Simulation summary

Formula, Symmetry, System, Functional, Remark, Result
alpha-quartz SiO2, P3221, "C on O's site next to interstitial Cu, charge +2, spin 1/2, about C1 symmetry, nucleus: C with 2 Si at 1.84 to 1.85 Å and 1 Cu at 2.11 Å, part of the defect and with the most spin", PBEsol on HSE06 geometries, may be spin-contaminated, A_iso(¹³C) 100 MHz; ¹³C anisotropic hyperfine parameter b (A∥ = a + 2b) -39.3 MHz; net unpaired spin inside the atomic Voronoi polyhedron 0.858 electrons
wurtzite gallium(III) nitride, "P63mc, no. 186", "defect pair of an As-on-N substitution and a Li-on-Ga substitution, charge +1, spin 1/2, about C1 symmetry, nucleus: Ga with 4 N at 1.90 to 1.97 Å, 3.22 Å from the atom with the most spin", PBEsol on HSE06 geometries, "a lower, rearranged state exists; the isotropic part lacks core polarization", Fermi contact term for ⁶⁹Ga -20.5 MHz; axial hyperfine coupling constant b of ⁶⁹Ga (with A∥ = a + 2b) -0.56 MHz
monoclinic hafnium dioxide, -, "Au-on-Hf substitution, charge -3, Au relaxed off the site, like an interstitial beside a vacancy", GGA-PBEsol, -, Au–O distance for the 2 nearest O atoms among the neighbors of Au and of its initial site 1.99 Å; longitudinal force constant between Au and each of the 2 nearest O atoms neighboring it or its starting site 15.9 eV/Å²; Au–O distance for the 3rd nearest O atom among the neighbors of Au and of its initial site 2.59 Å; stretching constant k(Au–O) for the 3rd nearest O among atoms neighboring Au or its starting site 0.3 eV/Å²; d(Au–O) for the 4th closest O atom among the neighbours of Au and of its initial site 2.67 Å; Au–O stretching force constant for the 4th nearest O among the neighbors of Au and of its initial site 1.7 eV/Å²
uncovered In0.5Ga0.5As (110) crystal face, -, "etch step *AsH + HCl(g) → Cl (on 1 In) + *AsH-H (HCl splitting its H-Cl bond; once the site has reacted with 1 HCl), 1.46 nm² cell", r2SCAN+rVV10, the alloy is an ordered stand-in; charges from the smooth valence density, Bader charge of the reacting In atom at the transition state 1.13 e; Bader charge of the reacting As atom at the transition state -0.12 e; Bader charge of the reacting Cl atom at the transition state -0.56 e; Bader charge of the reacting H atom at the transition state 0.10 e
Si–Si bond cleavage in the silicon cluster model SiH(OH)2-SiH3 by OH⁻ in the presence of N(CH3)4⁺ in aqueous solution, -, "3 further explicit waters, etchant at 1 mol/L, its parts already together, associative path", LC-ωPBE-D3(BJ)/SMD//B3LYP-D4, "this method missed its lab check; the change with temperature is unreliable; rough, as its top isn't a saddle", log10 of the pseudo-first-order Eyring rate constant per bond in s⁻¹ at 80 °C and 1 mol/L preassociated etchant 4.7
"NaCl-type ZnO with Zr on 2.08% of cation sites, compensated by 2.08% cation-site vacancies", -, "stress-free, one quasi-random Zn46ZrO48 cell", r2SCAN+rVV10, not checked against measurements, unit-cell edge length a 4.261 Å
α-aluminium oxide, -, "defect pair of a Ga-on-Al substitution and H at an interstitial site, net spin 1 μB at charge 0 and 0 μB at charge -1", HSE, one charge is never the lowest (negative U), (0/-1) level relative to the valence band maximum 4.53 eV; (0/-1) level's depth below the conduction band minimum 3.58 eV
surface step WOCl4* + H* → WOCl3* + HCl* on the Si-terminated (112) surface of tetragonal WSi2 with 7.2 pre-adsorbed H per nm², -, 1.24 nm² cell, rev-vdW-DF2, "this method missed its lab check on clean surfaces' barriers; the layer rearranges into a higher form than its reference, and a lower one may exist; the barrier may be too high, as the path starts above the reactants' lowest state; the barrier may be too low, as DFT didn't follow the whole path; DFT didn't follow the whole path; further bonds break past the saddle", activation energy relative to the separately adsorbed reactants 2.03 eV
Mo(110) (clean), -, "band of the Ga-C stretch of CH3 bonded to Ga and Mo (one mode per cell) at the reacting site after the step GaMe3 → GaMe2* + Me*, 1.1 nm² cell", r2SCAN+rVV10, the product may have lower forms, average interatomic distance in the bonds that stretch 2.050 Å; bond-projected interatomic force constant in Cartesian coordinates 6.6 eV/Å²
"Li/B co-doped zinc-blende ZnO (4.17% Li and 4.17% B, as fractions of cation sites)", -, "stress-free, one quasi-random Zn44Li2B2O48 cell", DFT-LDA, not checked against measurements, unit-cell edge length a 4.438 Å
Ru(tmm)(CO)3* -> Ru(CO)3* + tmm* on Ru(10-15) with 8.9 O/nm² precoverage, -, "1.69 nm² cell, tmm: trimethylenemethane", optB88-vdW//rev-vdW-DF2, "the same calculation in rev-vdW-DF2 missed its lab check on clean surfaces' barriers; the layer rearranges into a higher form than its reference, and a lower one may exist; an adsorbed state may be short-lived; the layer has a lower arrangement that the search missed; the search may have missed a lower arrangement of the layer", activation energy from the adsorbed reactant 1.04 eV
Ir interstitial in a-SiBCN with 8% H, -, Fermi level at mid-gap, r²SCAN, not checked against measurements; the glass is a bond-switching model; no lower charge was tried; the guest binds to a flaw of the glass in some cells, equilibrium charge state -1 e